DFT results

Task: estimate the rev-vdW-DF2 result for atomic H adsorbed on Ru(10-15) precovered with 1.2 dmpd per nm² (1.69 nm² cell, dmpd: 2,4-dimethylpentadienyl) (remark: this method missed its lab check on clean surfaces; the clean surface's cell may differ in width).
Answer: shift in adsorption energy vs. the clean surface (positive if weaker) 0.00 eV

Task: estimate the r2SCAN+rVV10//rev-vdW-DF2 result for SiH2I adsorbed on the Si-terminated Mo3Si(110) surface precovered with 8.9 Si atoms/nm² (supercell area of 1.35 nm²) (remark: the same calculation in rev-vdW-DF2 missed its lab check on clean surfaces; an adsorbed state may be short-lived; the clean surface was searched harder than the layer).
Answer: shift in adsorption energy vs. the clean surface (positive if weaker) 0.23 eV

Q: What does r2SCAN+rVV10//rev-vdW-DF2 give for CH3CH2OH adsorbed on Mo(110) precovered with 2.3 (Cp) per nm² (1.75 nm² cell) (remark: the same calculation in rev-vdW-DF2 missed its lab check on clean surfaces; the clean surface's cell may differ in width)?
A: The shift in adsorption energy vs. the clean surface (positive if weaker) is 0.18 eV.

Task: estimate the optB88-vdW//rev-vdW-DF2 result for RhCl3 on the Si-terminated RhSi(011) surface (MnP type, axes b < a < c) with a precoverage of 15.2 H per nm² (supercell area of 1.58 nm²) (remark: the same calculation in rev-vdW-DF2 missed its lab check on clean surfaces; an adsorbed state may be short-lived; it may split as it lands).
Answer: shift in adsorption energy vs. the clean surface (positive if weaker) 1.31 eV

Q: What does r2SCAN+rVV10//rev-vdW-DF2 give for adsorbed AlCl3 on Al3Sc(111) (mixed Al/Sc termination, Br precoverage 7.7 nm⁻²) (supercell area of 1.16 nm²) (remark: the same calculation in rev-vdW-DF2 missed its lab check on clean surfaces; it binds differently on the clean surface)?
A: The shift in adsorption energy vs. the clean surface (positive if weaker) is 1.16 eV.

Task: estimate the r2SCAN+rVV10//rev-vdW-DF2 result for SiH2Cl adsorbed on Si-terminated tetragonal MoSi2(112) precovered with 3.6 (Cp) per nm² (1.65 nm² cell) (remark: the same calculation in rev-vdW-DF2 missed its lab check on clean surfaces; an adsorbed state may be short-lived; the search may have missed a lower arrangement of the layer; the clean surface's cell may differ in width).
Answer: shift in adsorption energy vs. the clean surface (positive if weaker) 0.87 eV

Task: estimate the r2SCAN+rVV10//rev-vdW-DF2 result for SiH4/Si-terminated TaSi2(10-12) with an Br precoverage of 7.9 nm⁻² (supercell area of 1.53 nm²) (remark: the same calculation in rev-vdW-DF2 missed its lab check on clean surfaces; the surface itself rearranges; it may split as it lands; an adsorbed state may be short-lived; the layer has a lower arrangement that the search missed; may include a further rebuilding of the surface; the clean surface was searched harder than the layer; it binds differently on the clean surface).
Answer: shift in adsorption energy vs. the clean surface (positive if weaker) 0.71 eV

Q: What does optB88-vdW//rev-vdW-DF2 give for NH2NH adsorbate on Ir(211) predosed with 1.6 hfac per square nanometre (1.82 nm² cell, hfac: hexafluoroacetylacetonate) (remark: the same calculation in rev-vdW-DF2 missed its lab check on clean surfaces; the clean surface's cell may differ in width)?
A: The shift in adsorption energy vs. the clean surface (positive if weaker) is -0.19 eV.

Q: What does rev-vdW-DF2 give for NbBr5/Si-terminated NbSi2(10-12) with an I precoverage of 5.2 nm⁻² (supercell area of 1.53 nm²) (remark: this method missed its lab check on clean surfaces; an adsorbed state may be short-lived; it may split as it lands; it binds differently on the clean surface)?
A: The shift in adsorption energy vs. the clean surface (positive if weaker) is 2.01 eV.

Q: What does RPBE//rev-vdW-DF2 give for CHOH adsorbed on the Rh(211) surface precovered with 2.8 × 10^14 CH2CHCH2/cm² (supercell area of 1.07 nm²) (remark: the same calculation in rev-vdW-DF2 missed its lab check on clean surfaces; an adsorbed state may be short-lived)?
A: The shift in adsorption energy vs. the clean surface (positive if weaker) is 0.73 eV.

Q: What does RPBE//rev-vdW-DF2 give for SiH2I adsorbed on the O-precovered (12.9 nm⁻²), Si-terminated (112) surface of tetragonal WSi2 (supercell area of 1.24 nm²) (remark: the same calculation in rev-vdW-DF2 missed its lab check on clean surfaces; the surface itself rearranges; an adsorbed state may be short-lived; may include a further rebuilding of the surface)?
A: The shift in adsorption energy vs. the clean surface (positive if weaker) is 0.91 eV.

Task: estimate the r2SCAN+rVV10//rev-vdW-DF2 result for AlH(CH3)2 adsorbed on Al-terminated RuAl(100) precovered with 13.0 F per nm² (1.07 nm² cell) (remark: the same calculation in rev-vdW-DF2 missed its lab check on clean surfaces; the surface itself rearranges; it binds differently on the clean surface).
Answer: shift in adsorption energy vs. the clean surface (positive if weaker) 0.30 eV

Q: What does optB88-vdW//rev-vdW-DF2 give for SiH2I2 on acac-precovered (3.4 nm⁻²) Si-terminated CoSi2(111) (1.49 nm² cell, acac: acetylacetonate) (remark: the same calculation in rev-vdW-DF2 missed its lab check on clean surfaces; the surface itself rearranges; the layer rearranges into a lower form than its reference; the layer has a lower arrangement that the search missed; the clean surface's cell may differ in width)?
A: The shift in adsorption energy vs. the clean surface (positive if weaker) is 0.19 eV.

Q: What does rev-vdW-DF2 give for SiH3SiHSiH3* on Co–Si-terminated CoSi(100) with 1.9 preadsorbed Cp groups per nm² (supercell area of 1.56 nm²) (remark: this method missed its lab check on clean surfaces; the clean surface's cell may differ in width)?
A: The shift in adsorption energy vs. the clean surface (positive if weaker) is 0.31 eV.

Task: estimate the rev-vdW-DF2 result for SiCl4 adsorbed on Ni/Si-terminated NiSi(111) precovered with 1.9 acac per nm² (1.54 nm² cell, acac: acetylacetonate) (remark: this method missed its lab check on clean surfaces; the clean surface's cell may differ in width).
Answer: shift in adsorption energy vs. the clean surface (positive if weaker) -0.11 eV

Q: What does optB88-vdW//rev-vdW-DF2 give for adsorbed H2 on RhAl(110) (mixed Al/Rh termination, I precoverage 4.9 nm⁻²) (supercell area of 1.01 nm²) (remark: the same calculation in rev-vdW-DF2 missed its lab check on clean surfaces; it may split as it lands)?
A: The shift in adsorption energy vs. the clean surface (positive if weaker) is 0.31 eV.